HSE06 run on Ba2VN3 (space group Cmcm), neutral N vacancy (5-fold site), 36-atom cell, from the pure elements (remark: doubtful: it includes the strain energy of another functional's geometry) finished: ΔE_f = 2.36 eV
PBEsol run on TiZr2Mg2 (space group I4/mmm, no. 139), neutral native Zr interstitial, 65-atom host supercell, chemical potentials taken from the elemental phases finished: ΔE_f = 3.02 eV
r2SCAN+SOC run on RuTa2 (space group Cmcm, no. 63), neutral Ta monovacancy (next to 6 Ru and 8 Ta), 36-atom supercell, Ru-rich conditions (remark: doubtful: it includes the strain energy of another functional's geometry) finished: ΔE_f = 1.62 eV
PET-OMat-S (machine-learned potential) run on ordered CdS0.5Se0.5 (space group Pmm2, no. 25), neutral Se monovacancy (site 2 of 2), 24-atom host supercell, chemical potentials taken from the elemental phases finished: ΔE_f = 2.65 eV